DFT results

crystal & system & theory & remark & quadrupole coupling eQVzz/h of ⁶⁷Zn [MHz] & field-gradient asymmetry η & net spin on the atom (in its Voronoi cell) [electrons] & net s spin on the atom (in its PAW sphere) [electrons] & net p spin on the atom (in its PAW sphere) [electrons] & net d spin on the atom (in its PAW sphere) [electrons] \\
\hline
wurtzite ZnO & sulfur-sulfur pair (S_O–S_O), charge +1, spin 1/2, about Cs symmetry, nucleus: Zn with 3 O at 1.93 to 1.94 Å and 1 S at 2.34 Å, 2.34 Å from the atom with the most spin, mean of 2 alike & hybrid DFT (HSE06) & this charge is never the stable one & 28.1 & 0.11 & 0.039 & -0.001 & 0.012 & 0.018 \\